An interstitial H atom in In₂BiTe in R3̄m was studied in r2SCAN+rVV10, where its Eb of one added H atom equals -0.80 eV, its partial atomic volume of a single added H atom equals 10.1 Å3 and its total magnetic moment of the cell with one extra H atom relative to the pristine cell equals 0.00 μB. Sc₂Ga₅IrO₁₂ in P1̄ was studied in DFT-r2SCAN, where its heat of formation equals -2.3 eV atom⁻¹.